When the (110) surface of NbW4 in C2/m (4.2 Å film) is calculated with r²SCAN, the surface formation energy is 3.55 J m⁻².
We ran PBEsol on PtSeTe in P21/m and found that its unit-cell edge length a is 5.014 Å, its cell length b is 3.915 Å and its unit-cell edge length c is 6.755 Å.
We ran PBEsol on AlInCu in Ima2 and found that its N(E) within ~0.4 eV of E_F is 0.351 states/eV per atom and its mixing energy relative to Al2Cu and In2Cu in the I4/mcm structure is 63.35 meV atom⁻¹.
We ran r²SCAN+rVV10 on a substitutional hydrogen impurity at the oxygen site (site 2 of 2) in a sheet of MoO2Cl2 (molybdenum dichloride dioxide) (on 1 of 8 sublattice sites) and found that its electron affinity is 5.84 eV.
We ran r²SCAN on Fe7 V6 in R-3m (remark: doubtful) and found that its magnetization M is 0.93 μ_B/atom.
We ran BEEF-vdW on a two-dimensional crystal of CuC4N2H4Cl2 in C2/m (N = 2 layers) and found that its electron affinity is 5.30 eV.
When a neutral P vacancy (5-fold site) in Sc2Ru12P7 in P-6 (42-atom cell) is calculated with r²SCAN, the mean outward relaxation of the nearest neighbours around the defect is -0.162 Å and the greatest distance moved by any host atom is 0.358 Å.
When a substitutional cobalt impurity at the platinum site (next to 8 Al, 1 Cu, 4 Ni and 1 Pt) in Al6 Cu1 Ni3 Pt2 in Cm (on 1 of 6 sublattice sites) is calculated with PET-OMat-S (machine-learned potential), the substitution energy E_sub is 0.82 eV.
When a substitutional bismuth impurity at the zirconium site (site 2 of 2) in Ca1 N6 Sc2 Zr3 in P-1 (on 1 of 9 sublattice sites) is calculated with r²SCAN+D3(BJ)-ATM (remark: doubtful: it includes the strain energy of another functional's geometry), the substitution energy E_sub is 6.84 eV.
We ran HSE06 on W6PCl17 in Imm2 (remark: doubtful: a missing or small moment may come from starting with too little spin, or none) and found that its computed maximum bandgap in the neighbourhood of the Fermi energy is 0.477 eV and its computed occupied-unoccupied gap is 0.322 eV.
When a substitutional nickel impurity at the aluminum site (site 1 of 6) in Al12 Nb3 Ta1 in P2/m (on 1 of 24 sublattice sites) is calculated with r²SCAN, the unit-cell edge length a is 5.059 Å, the cell length b is 5.412 Å, the unit-cell edge length c is 9.173 Å, the average bond length at the dopant site (12 nearest neighbors) is 2.784 Å and the relative change in mean atomic volume is -0.510 %.
We ran r²SCAN on a neutral copper interstitial in Br2 Cd1 I2 Pb1 in C2/m (36-atom supercell, referenced to the pure elements) (remark: doubtful: it includes the strain energy of another functional's geometry) and found that its formation energy E_f is 2.22 eV.
We ran PBEsol on Nb1 Ni9 Ti2 Zr3 in Cm and found that its ΔH_f is -0.29 eV per atom.
We ran PBEsol on Ag3 Cl5 F1 K1 in Amm2 and found that its atomic volume is 23.4 Å3/atom.
We ran r²SCAN on a neutral carbon interstitial in Au1 Ni1 Sn4 in P4/mmm (calculated in a cell of 24 atoms) and found that its greatest distance moved by any host atom is 0.455 Å.
When Br4 Sb4 Se3 Te1 in P3m1 is calculated with SCAN+rVV10, the electron band mass is 0.34 mₑ.
We ran PBEsol+SOC on Co1 Ge1 Y1 in P4/nmm and found that its N(E) within ~0.4 eV of E_F is 0.908 states/eV per atom.
We ran rMS-RPBEl on a neutral gallium-on-rhodium antisite defect in Ca1 Ga3 Rh1 in I4mm (25-atom supercell, referenced to the pure elements) (remark: doubtful: it includes the strain energy of another functional's geometry) and found that its formation energy E_f is 0.74 eV.
We ran vdW-DF-C09 on a neutral copper vacancy in Cu1 Rh1 Sn1 Ti1 in F-43m (32-atom supercell, referenced to the pure elements) (remark: doubtful: it includes the strain energy of another functional's geometry) and found that its formation energy E_f is -0.10 eV.
We ran r²SCAN on F6 Na1 Rb2 Ru1(110) in Fm-3m (12.0 Å thick) (remark: doubtful: the reference from which the result counts may be unsound) and found that its surface formation energy is 0.34 J m⁻².
When Mg2Cu3P in P63/mmc is calculated with r²SCAN+SOC, the N(E) within ~0.4 eV of E_F is 0.201 states/eV per atom.
When a (110)-oriented surface of PbSe2 (lead diselenide) in Pa-3 (5.1 Å thick) is calculated with TM (remark: doubtful: it includes the strain energy of another functional's geometry), the surface formation energy is 0.29 J m⁻².
When a substitutional tin impurity at the gallium site in Ga1 La1 in C2/c (on 1 of 14 sublattice sites) is calculated with r²SCAN, the N(E) within ~0.4 eV of E_F is 0.869 states/eV per atom.
We ran r²SCAN on TiV5S6 in P-31m and found that its N(E) within ~0.4 eV of E_F is 0.768 states/eV per atom.
When a substitutional cadmium impurity at the molybdenum site (4-fold site) in beta′-molybdenum trioxide (on 1 of 8 sublattice sites) is calculated with r²SCAN, the total spin magnetic moment of the cell is 3.999 μB and the largest atomic spin magnetic moment is 0.977 μB.
When Al2 Mn1 Ti1(110) in P4/mmm (3.9 Å thick) is calculated with SOGGA, the N(E) within ~0.2 eV of E_F is 1.206 states/eV per atom, the spin polarization around the Fermi energy is -45.27 % and the largest atomic spin magnetic moment is 3.452 μB.
We ran PBEsol+DMFT on Fe3 Ga1 Ta2 in P6_3/mmc and found that its largest paramagnetic-state d-shell local moment at long times is 1.055 μB and its largest instantaneous d-shell moment m_inst is 2.023 μB.
We ran LDA on Pd5 Se4 in P2_1/c and found that its ΔH_f is -0.25 eV per atom.
When Mo1 Se1 Te3 V1 in C2/m is calculated with PBEsol+SOC, the N(E) within ~0.4 eV of E_F is 0.649 states/eV per atom.
We ran PBEsol on Ba3 Ca1 S4 in Cmmm (remark: doubtful) and found that its orientationally averaged effective hole mass (harmonic average) is 0.527 mₑ.
When a substitutional gold impurity at the vanadium site in C15 TaV2 in Fd-3m (on 1 of 16 sublattice sites) is calculated with PET-OMat-S (machine-learned potential), the substitution energy E_sub is -0.04 eV.
When a substitutional gallium impurity at the silicon site (next to 6 Pd and 3 Zr) in Pd1 Si1 Zr1 in P31m (on 1 of 9 sublattice sites) is calculated with r²SCAN+SOC (remark: doubtful: it includes the strain energy of another functional's geometry), the substitution energy E_sub is 0.47 eV.